DFT results

According to LDA, the FeNiB2(010) surface [Pmn21, #31] (10.4 Å thin film) (remark: doubtful) has a near-Fermi-level density of states (DOS, window half-width ≈ 0.2 eV) of 0.765 states/eV per atom.

At the HSE06@PBE level, the Ga3AlN4(010) surface [Cm, #8] (7.9 Å thin film) shows an IP of 6.55 eV.

At the PBE level, the (010) surface of Hg2ZnTe3 [Imm2] (13.8 Å film) shows an IP of 5.00 eV.

At the r2SCAN+D3(BJ) level, Bi substituting for Mo (site 3 of 3) in WMo3S6Se2 [Cm] (1 in 6) shows an a-axis length of 25.40 Å, a b-axis lattice constant of 3.302 Å, a c-axis length of 5.727 Å, an average bond length at the dopant site (6 nearest neighbors) of 2.654 Å and a relative change in mean atomic volume of 5.396 %.

According to HSE06, MgCdZn4O6 [Cm, #8] (remark: doubtful: it includes the strain energy of another functional's geometry) has a ΔE_mix vs. Cm MgZn2O3 and Cm CdZn2O3 of -1.206 meV per atom.

According to PET-OMAD-S (machine-learned potential), a neutral Si vacancy (VSi) (next to 4 Mo, 5 Si and 1 W) in NbWMoSi6 [I4mm, #107] (36-atom supercell, referenced to the pure elements) has a defect formation energy of 2.72 eV.

According to LDA, Pb3C2Ge [P3m1, #156] (remark: doubtful: it includes the strain energy of another functional's geometry) has a formation enthalpy of 1.26 eV atom⁻¹.

At the LDA level, In5GaSe5S [P3m1, #156] shows a calculated E_gap (HOMO-LUMO) of 0.161 eV.